According to RPBE//rev-vdW-DF2, hydrogen transfer from adsorbed Hf(CH<sub>3</sub>) to the Si-terminated HfSi(210) surface (b < c < a setting) to form adsorbed Hf(CH<sub>2</sub>) (remark: this method puts whole depositions too far uphill) has a ΔE<sub>r</sub> (each adsorbed species calculated separately) of 0.59 eV.
At the RPBE//rev-vdW-DF2 level, the elementary step AlF<sub>2</sub>* → AlF* + F* at the Al/Ru-terminated (110) surface of RuAl (remark: this method puts whole depositions too far uphill) shows a ΔE<sub>r</sub> (each adsorbed species calculated separately) of 0.48 eV.